First-principles data

Calculations on an O atom (neighbours Zn at 1.91 Å (which has 4 O), Ga at 1.97 Å (5 O), In at 2.10 Å (5 O); 3.74 Å from the defect) at an O vacancy holding one H (charge -1; as H on metal; the missing O was bonded to 2 In and 2 Ga; nearest metals Ga at 2.1 Å, In at 2.4 Å, Ga at 2.4 Å, In at 2.8 Å and In at 3.2 Å) in a-InGaZnO4 model prepared by cooling at 270 K/ps with r2SCAN meta-GGA (remark: such values missed their lab check; a learned potential made the glass; it may ionize in a larger cell; metals trap two of the electrons, and in HSE06 such forms are almost never as stable as charge +1; includes a lasting rearrangement of the glass) yield a ¹⁷O C_Q of 3.85 MHz and an electric-field-gradient (EFG) asymmetry η of 0.13.